Within LAK on r2SCAN+rVV10 geometries, fluorine-doped 2H-MoSe₂ (P63/mmc) at a doping level of 3.2×10²⁰ atoms/cm³ (1% Se-site substitution) (bulk layered material, dopants in the neutral charge state, periodically repeated, pristine-host r2SCAN+rVV10 cell, Cs (m) point symmetry at the dopant site, without SOC) (remark: not checked against measurements; another form is close in energy, and other methods may prefer it) is found to have a calculated center of gravity of the majority-spin in-gap impurity band relative to the valence-band maximum of 0.25 eV, a calculated in-gap impurity band minimum above the VBM (majority spin) of 0.25 eV, a calculated highest energy of the dopant-induced gap band in the majority spin channel with respect to the VBM of 0.26 eV, an occupied fraction of the impurity-derived majority-spin gap states of 100 %, a proportion of the impurity-induced majority-spin gap states residing on fluorine of 5 % and an in-gap IB weight on the NN atoms of F (majority spin, ↑) of 60 %. 3C-SiC (space group F-43m) doped with 1.5×10²¹ cm⁻³ O occupying 3.12% of the Si sites (neutral dopant superlattice, r2SCAN cell parameters of the undoped host, mm2 (C2v) symmetry at the dopant, SOC excluded) was studied in HSE06 on r2SCAN geometries (remark: not checked against measurements), where its calculated center of gravity of the majority-spin in-gap impurity band relative to the valence-band maximum equals 0.45 eV, its calculated in-gap impurity band minimum above the VBM (majority spin) equals 0.32 eV, its calculated highest energy of the dopant-induced gap band in the majority spin channel with respect to the VBM equals 0.55 eV, its occupied fraction of the impurity-derived majority-spin gap states equals 100 %, its proportion of the impurity-induced majority-spin gap states residing on oxygen equals 20 % and its in-gap IB weight on the NN atoms of O (majority spin, ↑) equals 44 %.